Simulation summary

## InGe3N3 in P21/m
DFT (r2SCAN) results
density: 5.77 g/cm³
energy above competing phases: 75 meV/atom
cohesive energy: 4.11 eV/atom
states at Fermi level: 0.10 per eV per atom

## Ca5Bi6NiO12Cl6 in Amm2, no spin
r2SCAN+rVV10 results
calculated band gap: 1.8 eV

## bismuth iridium vanadium telluride (Bi$_{2}$IrVTe$_{6}$) in No. 12
r2SCAN+rVV10 results
largest atomic moment: 2.27 μB
magnetisation: 0.00 T
size of the spin polarisation at Fermi level: 0.00 %
lead of parallel spins over the best other order: -37 meV per magnetic atom

## silver scandium oxide (AgScO$_{2}$) in No. 166
DFT (r2SCAN) results
net magnetic moment: 0.0 μB per atom

## barium carbide (Ba$_{2}$C$_{3}$) in No. 12
diffusion Monte Carlo on cohesion (with LDA's fixed nodes) results
cohesive energy by diffusion Monte Carlo: 5.40 eV per atom

## SiO2 in P2, (001) surface
r2SCAN+rVV10 results
surface energy: 0.4 J/m²
experiment: SiO2 (phase not stated): mean surface energy = 0.287 J/m²

## LaSbTe$_{3}$ in No. 40
r2SCAN+rVV10 results
density: 6.69 g/cm³
energy above competing phases: 31 meV/atom
cohesive energy: 3.90 eV/atom
states at Fermi level: 0.22 per eV per atom

## cesium zirconium fluoride (CsZr$_{3}$F$_{13}$) in No. 164
r2SCAN+rVV10 results
calculated band gap: 6.4 eV